First-principles data

| Compound | Space group | Functional | Result |
|---|---|---|---|
| Na3VS3O12 | P-1 | r2SCAN+U | closest S–O contact distance 1.45 angstrom; closest V–O contact distance 1.96 angstrom; closest Na–O contact distance 2.27 angstrom |
| Sn2IrLa | Immm | r²SCAN | closest Ir–Sn contact distance 2.65 angstrom; closest La–Sn contact distance 3.22 angstrom; closest La–Ir contact distance 3.45 angstrom |
| CeCaI4 | P2/m | r2SCAN+rVV10 | closest Ca–I contact distance 3.12 angstrom; closest Ce–I contact distance 3.26 angstrom |
| CuLuSrSe2S | Cmcm | r²SCAN | closest Cu–S contact distance 2.37 angstrom; closest Cu–Se contact distance 2.44 angstrom; closest Lu–S contact distance 2.70 angstrom; closest Sr–S contact distance 3.02 angstrom |
| Pt4Ni2Co3 | C2/m | r²SCAN | closest Co–Ni contact distance 2.54 angstrom; closest Co–Pt contact distance 2.55 angstrom |
| Fr2Mg2Po3 | C2/m | r2SCAN+rVV10 | closest Mg–Po contact distance 2.78 angstrom; closest Fr–Po contact distance 3.82 angstrom |
| Rh2NiV | R-3m | r²SCAN | closest Ni–Rh contact distance 2.55 angstrom; closest V–Rh contact distance 2.55 angstrom |
| Cu4Ni3Fe | C2/m | r²SCAN | closest Fe–Ni contact distance 2.42 angstrom; Cu–Cu nearest-neighbor distance 2.48 angstrom; Ni–Ni nearest-neighbor distance 2.48 angstrom |
| Y2Pd3P | Fmmm | r²SCAN | closest Pd–P contact distance 2.34 angstrom; closest Y–Pd contact distance 3.01 angstrom |
| ZnAl4 | R-3m | r²SCAN | closest Zn–Al contact distance 2.76 angstrom; Al–Al nearest-neighbor distance 2.82 angstrom |
| CsSrHgI5 | C2/c | r2SCAN+rVV10 | closest Hg–I contact distance 2.81 angstrom; closest Sr–I contact distance 3.13 angstrom; closest Cs–I contact distance 3.72 angstrom |
| Ba2Ta2O7 | Imma | r²SCAN | closest Ta–O contact distance 1.93 angstrom; closest Ba–O contact distance 2.51 angstrom |
| Hf2SrBa2O7 | I4/mmm | r²SCAN | closest Hf–O contact distance 2.06 angstrom; closest Ba–O contact distance 2.66 angstrom; closest Sr–O contact distance 2.89 angstrom |
| Ba2Ti3Ru4O18 | P21/c | r²SCAN | closest Ti–O contact distance 1.84 angstrom; closest Ru–O contact distance 1.86 angstrom; closest Ba–O contact distance 2.79 angstrom |
| HgPbNa2Cl6 | R3 | r2SCAN+rVV10 | closest Hg–Cl contact distance 2.63 angstrom; closest Na–Cl contact distance 2.71 angstrom; closest Pb–Cl contact distance 2.82 angstrom |
| SbICl6 | P-1 | r2SCAN+rVV10 | closest Sb–Cl contact distance 2.35 angstrom; closest I–Cl contact distance 2.56 angstrom |